First-principles data

At the r²SCAN+rVV10 level, the (112̄0) face of W₂MoN₃ [No. 187] (5.7 Å thick) (remark: doubtful: it includes the strain energy of another functional's geometry) shows a surface formation energy of 2.3 J m⁻². At the DFT (r2SCAN) level, the (100) surface of ZrTaSi [P4/nmm] (5.7 Å film) shows a surface formation energy of 2.6 J m⁻². At the MACE-MPA-0 (machine-learned potential) level, the (110) face of RuRhAl₂ [No. 225] (6.3 Å thick) shows a surface formation energy of 2.3 J m⁻². According to DFT (r2SCAN), the (100) face of Rh₃Al [No. 139] (3.8 Å thick) has a surface formation energy of 2.5 J m⁻². At the DFT-PBEsol level, the (100) face of marcasite-type nickel diselenide (12.1 Å thick) shows a surface formation energy of 0.8 J m⁻². According to DFT-PBEsol, the (100) face of U₂Ni₂In [No. 127] (11.2 Å thick) (remark: doubtful) has a surface formation energy of 1.7 J m⁻². At the DFT-PBEsol level, the (101̄0) face of La₃NiIn₃Ge₂ [No. 189] (19.4 Å thick) shows a surface formation energy of 1.0 J m⁻². At the DFT (r2SCAN) level, the (112̄0) face of TaNbC [No. 156] (4.7 Å thick) shows a surface formation energy of 3.4 J m⁻². At the DFT (r2SCAN) level, the (100) face of Li₂CdSiS₄ [No. 82] (14.0 Å thick) shows a surface formation energy of 0.6 J m⁻². At the hybrid DFT (HSE06) level, the (112̄0) face of InAu₂Sb [No. 166] (4.2 Å thick) (remark: doubtful: it includes the strain energy of another functional's geometry) shows a surface formation energy of 0.5 J m⁻². At the hybrid DFT (HSE06) level, the (010) face of Sr₂AgAl [No. 11] (11.6 Å thick) (remark: doubtful: it includes the strain energy of another functional's geometry) shows a surface formation energy of 0.6 J m⁻². According to DFT (r2SCAN), the (0001) face of Fr₂RbSb [No. 194] (18.0 Å thick) has a surface formation energy of 0.1 J m⁻². According to MACE-MPA-0 (machine-learned potential), the (112̄0) face of MgCd₃Se₃Te [No. 156] (8.7 Å thick) has a surface formation energy of 0.2 J m⁻². According to MS0, the (110) face of Fr₄HfTe₄ [No. 121] (10.9 Å thick) (remark: doubtful: it includes the strain energy of another functional's geometry) has a surface formation energy of 0.2 J m⁻². According to r²SCAN+D4, the (010) face of InAl₃P₄ [No. 8] (7.9 Å thick) has a surface formation energy of 0.9 J m⁻². At the SG4 level, the (101) face of V₆Ga₂C [No. 139] (8.8 Å thick) (remark: doubtful: it includes the strain energy of another functional's geometry) shows a surface formation energy of 2.6 J m⁻². According to SCAN, the (010) face of AgZnGaTe₃ [No. 8] (10.8 Å thick) (remark: doubtful: it includes the strain energy of another functional's geometry) has a surface formation energy of 0.3 J m⁻². According to PET-OMat-S (machine-learned potential), the (100) surface of NbNi2Si2 [I4/mmm] (7.2 Å film) has a surface formation energy of 2.2 J m⁻². At the SevenNet-0 (machine-learned potential) level, the (100) face of Mg₈Bi [No. 139] (14.6 Å thick) shows a surface formation energy of 0.5 J m⁻². At the DFT (r2SCAN) level, the (010) face of Y₃RhPd₂In₂Sn [No. 38] (13.2 Å thick) shows a surface formation energy of 1.4 J m⁻². According to DFT-PBEsol, the (100) face of SrAu₂Al₂ [No. 139] (8.6 Å thick) has a surface formation energy of 1.1 J m⁻². According to DFT-PBEsol, the (001) face of In₈Sn [No. 139] (7.5 Å thick) has a surface formation energy of 0.4 J m⁻². At the HISS level, the (001) face of pyrite palladium pernitride (9.7 Å thick) (remark: doubtful: it includes the strain energy of another functional's geometry) shows a surface formation energy of -2.9 J m⁻². At the vdW-DF3-opt1 level, the (101̄0) face of VMoP₂ [No. 164] (10.9 Å thick) (remark: doubtful: it includes the strain energy of another functional's geometry) shows a surface formation energy of 2.0 J m⁻².